| Crystal | Space group | Method | ΔE$_{f}$ [eV per atom] |
|---|---|---|---|
| Sc$_{4}$S$_{3}$ | Cmcm | r2SCAN meta-GGA | -1.72 |
| Ni$_{7}$Cu$_{3}$ | C2/m | DFT (PBEsol) | 0.04 |
| Ga2SiTe | I-42d | r2SCAN meta-GGA | -0.20 |
| Pd8 Re1 Se15 | P1 | r2SCAN+rVV10 | -0.17 |
| DyPdPb | P$\bar{6}$2m | r2SCAN meta-GGA | -0.82 |
| Zr2Ni12P7 | P-6 | r2SCAN meta-GGA | -0.78 |
| Rh$_{4}$ZnAl$_{3}$ | Pmmm | r2SCAN meta-GGA | -1.03 |
| Fe6CoGe | R-3m | r2SCAN meta-GGA | -0.09 |
| ordered LiBa$_{0.5}$Sr$_{0.5}$H$_{3}$ | Fm$\bar{3}$m | HSE06 hybrid DFT | -0.57 |
| MnAl$_{5}$ | R$\bar{3}$c | r2SCAN meta-GGA | -0.10 |
| KCuO | I4/mmm | r2SCAN+rVV10 | -1.10 |
| Hf$_{3}$GaN | Cmcm | r2SCAN meta-GGA | -1.13 |
| AgCd$_{2}$AlS$_{4}$ | I$\bar{4}$2m | r2SCAN+rVV10 | -0.84 |
| Ta$_{2}$V$_{3}$Ge | P6$_{3}$/mmc | r2SCAN meta-GGA | -0.29 |
| HfNb$_{2}$Tc | Immm | r2SCAN meta-GGA | -0.29 |
| Na$_{2}$AgP | Cmcm | r2SCAN meta-GGA | -0.43 |
| Ac2Pt4Ge | P21/m | r2SCAN meta-GGA | -1.09 |
| Ag$_{8}$Hg$_{16}$In$_{7}$NbSe$_{32}$ | P1 | r2SCAN+rVV10 | -0.33 |
| ScCrO3 | Pnma | r2SCAN meta-GGA | -3.13 |
| Zn16Be16Te31Se | Imm2 | HSEsol | -0.53 |
| Mg$_{8}$Cd$_{23}$SnSe$_{32}$ | P$\bar{4}$2m | HSEsol | -0.87 |
| Mg$_{32}$Rh$_{31}$AgSi$_{32}$ | Cm | r2SCAN meta-GGA | -0.72 |
| Ca$_{3}$Cu$_{11}$ | Immm | r2SCAN+rVV10 | -0.03 |
| Ag$_{8}$Cd$_{3}$ZrGe$_{4}$Te$_{12}$Se$_{4}$ | Cm | r2SCAN+rVV10 | -0.21 |